DFT results

With r2SCAN+rVV10, we obtain for RbLiHfSe3 in Cmcm a conduction-band effective mass of 0.54 m0.